Q: What does r2SCAN give for a sheet of Al8Te4SeS3 (remark: doubtful: the cell and its end members may not have kept one structure)?
A: The mixing energy relative to isostructural Al2TeSe and Al2TeS sheets is -0.668 meV per atom.